DFT results

r²SCAN gives orthorhombic In₅Y₃ (Cmcm) a compression modulus of 63 GPa.
r²SCAN gives monoclinic Pd₂PtY₃ (P2₁/m) a compression modulus of 97 GPa.
r²SCAN+rVV10 predicts that tetragonal Ag₂LiNbSe₄ (P4̄2m) has a compression modulus of 18 GPa.
r²SCAN gives tetragonal CrNi₅Zn₄ (P4/mmm) a compression modulus of 168 GPa.
r²SCAN gives YPdSn2 (P4/nmm) a compression modulus of 87 GPa.
r²SCAN predicts that rhombohedral MgNbNi₂Sn₂ (R3m) has a compression modulus of 114 GPa.
r²SCAN gives tetragonal RhRuScZr (P4mm) a compression modulus of 166 GPa.
r²SCAN predicts that CoAl12 (Im-3) has a compression modulus of 96 GPa.
r²SCAN+rVV10 predicts that Ba5P5I3 (C2/m) has a compression modulus of 31 GPa.
r²SCAN gives trigonal Cu₂LaSi₂Y (P3̄m1) a compression modulus of 94 GPa.
r²SCAN predicts that orthorhombic CuGeZr (Pnma) has a compression modulus of 146 GPa.
r²SCAN predicts that tetragonal As₂NiPdSr (I4/mmm) has a compression modulus of 100 GPa.
r²SCAN gives triclinic S₅Ta₃ (P1) a compression modulus of 98 GPa.
r²SCAN predicts that orthorhombic In₃Mg₂Zn₂ (Cmmm) has a compression modulus of 48 GPa.
r²SCAN gives Sr2RhNbO6 (Fm-3m) a compression modulus of 186 GPa.
r²SCAN gives Cu3Au-type Pt₃Zr a compression modulus of 242 GPa.